Calculated properties

Compound & Space group & Case & Method & Remark & Energy relative to the ordered I41md structure [meV atom⁻¹] \\
\hline
ZrSnO4 & P-421m & - & rigid-ion Morse (force field) & - & -1.760 \\
WSiO4 & Pmmm & ordered Pmm2 structure with 50% unlike-atom pairs & LAK & doubtful: it includes the strain energy of another functional's geometry & -1.323 \\